r²SCAN+rVV10 gives AgPu₂S₄ (space group Fd-3m) a μ_0M_s of 0.58 T and a spin polarization ratio at the Fermi level of 100 %.